Simulation summary

Calculations on C4 Cd1 Hg1 N4 S4 in No. 82 with vdW-DF3-opt1 yield a formation energy per atom of 0.14 eV atom⁻¹.